Simulation summary

CaMg₃F₈ (space group Pm3̄m, cubic) was studied in GGA-PBE, where its V/N equals 11 Å³ per atom.